DFT results

According to PBEsol, the (0001) surface plane of hexagonal Ge (space group #194) (film 12.0 angstroms in thickness) (remark: doubtful) has a DOS near EF (about ±0.2 eV) of 0.467 states/eV per atom.
At the r²SCAN level, the (100) surface plane of orthorhombic hafnium zirconium nitride HfZrN (space group #65) (film 11.2 angstroms in thickness) shows a DOS near EF (about ±0.2 eV) of 0.605 states/eV per atom.